Computed values

At the detailed balance with unit sticking on rev-vdW-DF2 level, SiBr₂I₂(ads) on Mo₅Si₃(110) with Si termination (remark: this method missed its lab check on binding energies) shows a log10 of the rate constant for desorption in s⁻¹ at 200 °C of -7.9, a log10 of the rate constant for desorption in s⁻¹ at 300 °C of -3.5 and a log10 of the rate constant for desorption in s⁻¹ at 400 °C of -0.4. According to DFT (LDA), polar orthorhombic (Pca21) Hf0.75Zr0.25O2 with Ba on 6.25% of the cation sites and compensating vacancies on 3.12% of the O sites (stress-free, one quasi-random Hf23Zr7Ba2O62 cell) (remark: not checked against measurements) has a ⟨ε∞⟩ of 5.19. At the hybrid DFT (HSE06) level, a substitutional Se at the N dangling-bond site (two Si back-bonds) close to the interface of Si₄O₅N₂ and Si(001) (in the amorphous Si₄O₅N₂, 3.7 Å away from interface 2) (remark: one site in one model; shallow levels aren't counted) shows an equilibrium charge state for any Fermi level position in the Si gap of 0.00 e. According to r²SCAN+rVV10//rev-vdW-DF2, the reaction Al(C2H5)3* → Al(C2H5)2* + C2H5* on Al-terminated Al3Ti(110) precovered with 2.9 CH3CH(CH3)O per nm² (1.4 nm² cell) (remark: the same calculation in rev-vdW-DF2 missed its lab check on clean surfaces' barriers; the layer rearranges into a lower form than its reference; any barrier to entering the layer is left out) has a TS energy vs. gas-phase reactant of -0.92 eV. At the r²SCAN ΔSCF on r²SCAN+rVV10 geometries level, a surface O atom (bonded to O and 3 La; 1.5 Å below the adsorbate-free surface's top heavy atom) beside reacted XeF2 (split into Xe (on La) and 2 × F (on La)) on bare hexagonal La2O3(0001) (coverage 0.83 per nm²) (remark: its lab check passed, but had no case like this; the substrate's O line converged slowly; other products may be lower) shows a ΔBE_initial(O 1s) vs. substrate peak of 2.55 eV. According to binary-encounter-Bethe (BEB) theory on G0W0 levels//ωB97X-D3(BJ), gaseous Zr(vinyl)4 (name: tetravinylzirconium) (remark: not checked against measurements) has a peak value of the total electron ionisation cross-section Q_ion of 27.3 Å² and a position of the maximum in the electron ionisation cross-section of 68 eV. At the r²SCAN ΔSCF on r²SCAN+rVV10 geometries level, a C atom (in CO; bonded to O, and to 3 Pt of the surface; one of 2 alike) of the adsorbed product of the step W(CO)5* → W(CO)4* + CO* (earlier: W(CO)6 dissociates at its bond to CO) on clean Pt(111) surface (θ = 0.94 nm⁻²) (remark: its lab check passed, but had no case like this; the program warned about the relaxation's electronic state; the product may have lower forms) shows a BE(C 1s) relative to the Fermi edge with single-line experimental calibration of 285.72 eV. According to HISS + one-dimensional multiphonon theory with HSE06 coupling, N on O's site next to interstitial H in bixbyite In2O3 (space group Ia-3) (net spin 1 μB at charge +1 and 0 μB at charge 0, in a metastable form at charge +1) (remark: one charge is never the lowest (negative U); other routes probably dominate; depends on where the coupling is taken; such values missed their lab check badly, and real capture can be far faster) has a direct MPE electron capture cross section at 300 K (initial charge +1) of 8.8e-18 cm². At the DD-r²SCAN level, Ru replacing Cd in sphalerite-type cadmium telluride (overall spin moment 1 μB when the defect charge is +1, 2 μB when it is 0, metastable arrangement when it is 0) (remark: a lower electronic state was found; from an extrapolated curve; such barriers missed their lab check, and real ones can be far lower) shows a classical barrier to electron trapping by the defect in charge state +1, from configuration-coordinate curves of 1.02 eV and a classical activation energy for hole capture at charge 0, from the CC diagram of 0.19 eV. At the r²SCAN+rVV10//rev-vdW-DF2 level, the step HCHO* → CH₂* + O* on DMBD-precovered Ru(0001) (1.3 DMBD/nm²) (1.59 nm² cell, dmbd: 2,3-dimethylbutadiene) (remark: the same calculation in rev-vdW-DF2 missed its lab check on clean surfaces' barriers; the clean surface's cell may differ in width) shows a transition-state energy relative to that on the clean surface, both referenced to the gas phase of 0.04 eV. According to DFT (r2SCAN), an O atom (bonded to 1 In and 2 Ga; 3.09 Å from the defect) at an O vacancy (charge 0; the missing O was bonded to 1 In, 1 Ga and 1 Zn; nearest metals Zn at 1.6 Å, Ga at 1.6 Å, In at 2.2 Å, Ga at 3.2 Å and Ga at 3.7 Å) in amorphous indium gallium zinc oxide with an atomic ratio of In:Ga:Zn = 3:2:1 (remark: such values missed their lab check; a learned potential made the glass) has a ¹⁷O quadrupole coupling constant (C_Q) of 4.88 MHz and a ηQ of 0.74. According to hybrid DFT (HSE06), Br migration by the interstitial mechanism in rutile GeO2 (space group P42/mnm) (path: the lowest for long-range travel, charge -1) (remark: a rival form or path lies close; not checked against measurements) has a lowest principal value of the migration dipole tensor, P_saddle − ⟨P_ground⟩ with the ground state averaged over its orientations (positive when it dilates the lattice) of -14.0 eV, an intermediate principal value of the saddle-point elastic dipole tensor relative to the orientation-averaged ground state (positive = expansive) of 3.4 eV and a maximum eigenvalue of the elastic dipole difference P_saddle − ⟨Pgs⟩, with ⟨ ⟩ the average over orientations (positive = expansive) of 5.8 eV. At the r²SCAN on r²SCAN+rVV10 geometries level, a Si atom (in C6H14NSi; bonded to 2 H and N, and to N of the surface) of reacted SiH3(NiPr2) (split into C6H14NSi (on N and Si), H (on Si) and 2 × H (on N)) on bare β-Si3N4(0001) (coverage 0.67 per nm²) (remark: the surface is metastable, as it has a lower form; other products may be lower) shows a ground-state Bader charge of Si of 2.85 e, a final-state partial charge on Si from Bader analysis, including the charge of the core hole of 2.35 e and a gain in QTAIM electron population of the adsorbate due to the core hole (exaggerates the charge transfer) of 0.38. At the transition-state theory with Eckart tunneling on PW6B95-D3(BJ)//ωB97X-D3(BJ) level, the protolytic elimination of CH₄ from Si(CH₃)₃(OH) + H₂O to form Si(CH₃)₂(OH)₂ in the gas phase (remark: the same calculation in ωB97M-V missed its lab check on rates) shows a log₁₀ of the rate coefficient in cm³ molecule⁻¹ s⁻¹ at 100 °C in the high-pressure limit of -39.0, a log₁₀ of the rate coefficient in cm³ molecule⁻¹ s⁻¹ at 200 °C in the high-pressure limit of -34.0, a log₁₀ of the rate coefficient in cm³ molecule⁻¹ s⁻¹ at 300 °C in the high-pressure limit of -30.6 and a log₁₀ of the rate coefficient in cm³ molecule⁻¹ s⁻¹ at 400 °C in the high-pressure limit of -28.2. According to optB88-vdW//rev-vdW-DF2, Ru/Si-terminated CsCl-type RuSi(110) precovered with 7.2 Cl per nm², with SiH₃ adsorbed (slab area 0.97 × 10⁻¹⁴ cm² per cell) (remark: the same calculation in rev-vdW-DF2 missed its lab check on clean surfaces) has an E_f (vs. SiH₄(g), H₂(g)) of -0.81 eV and a shift in adsorption energy vs. the clean surface (positive if weaker) of 0.39 eV. At the RPBE level, diffusion of the pair of substitutional Cu and a vacancy on Si sites along the (110) twin boundary in MnP-type NiSi (remark: not checked against measurements; a path might leave an antisite behind) shows an energy barrier to migration along [001] of 1.52 eV, an energy barrier to migration along [1-10] of 1.52 eV, a minimum migration barrier over directions, relative to the bulk value of 0.49 eV and a migration barrier in the easiest direction minus the bulk's, plus the segregation energy of -0.72 eV.